At the LAK ΔSCF on r2SCAN geometries level, the nearest metal to an H on metal at interstitial H (charge -1) in amorphous Ga-Zn oxide (Ga:Zn = 1:5) (remark: not checked against measurements; a learned potential made the glass; some sites include a lasting rearrangement of the glass; most sites probably have a lower form) shows a dispersion (1 s.d.) of zinc 2p core-level shifts among the 26 such sites occupied by zinc of 0.26 eV.